DFT results

We ran r2SCAN meta-GGA on orthorhombic Sn7GeO16 (Immm, #71) and found that its average frequency weighted by the Sn partial VDOS is 216 1/cm, its average frequency weighted by the Ge partial VDOS is 253 1/cm and its average frequency weighted by the O partial VDOS is 476 1/cm. We ran r²SCAN+rVV10 on trigonal Bi4GeTe7 (P-3m1, #164) and found that its average frequency weighted by the Bi partial VDOS is 69 1/cm, its average frequency weighted by the Ge partial VDOS is 84 1/cm and its average frequency weighted by the Te partial VDOS is 91 1/cm. We ran r2SCAN meta-GGA on triclinic NiCu4Si2S7 (P1, #1) and found that its average frequency weighted by the Cu partial VDOS is 122 1/cm, its average frequency weighted by the Ni partial VDOS is 165 1/cm, its average frequency weighted by the Si partial VDOS is 368 1/cm and its average frequency weighted by the S partial VDOS is 287 1/cm. When monoclinic KBPO4F (Cc, #9) is calculated with r2SCAN meta-GGA, the average frequency weighted by the K partial VDOS is 120 1/cm, the average frequency weighted by the B partial VDOS is 864 1/cm, the average frequency weighted by the P partial VDOS is 652 1/cm, the average frequency weighted by the O partial VDOS is 562 1/cm and the average frequency weighted by the F partial VDOS is 354 1/cm. When monoclinic NiCuF4 (P21/c, #14) is calculated with r²SCAN+U, the average frequency weighted by the Cu partial VDOS is 214 1/cm, the average frequency weighted by the Ni partial VDOS is 235 1/cm and the average frequency weighted by the F partial VDOS is 306 1/cm. When tetragonal CoZnON (P4/nmm, #129) is calculated with r2SCAN meta-GGA, the average frequency weighted by the Zn partial VDOS is 170 1/cm, the average frequency weighted by the Co partial VDOS is 255 1/cm, the average frequency weighted by the O partial VDOS is 405 1/cm and the average frequency weighted by the N partial VDOS is 495 1/cm. When LiSr2(CN2)Br3 (Fd-3m) is calculated with r2SCAN meta-GGA, the average frequency weighted by the Li partial VDOS is 195 1/cm, the average frequency weighted by the Sr partial VDOS is 113 1/cm, the average frequency weighted by the C partial VDOS is 866 1/cm, the average frequency weighted by the N partial VDOS is 573 1/cm and the average frequency weighted by the Br partial VDOS is 84 1/cm. We ran r2SCAN meta-GGA on L12 MnPt3 (Pm-3m) and found that its average frequency weighted by the Mn partial VDOS is 194 1/cm and its average frequency weighted by the Pt partial VDOS is 122 1/cm.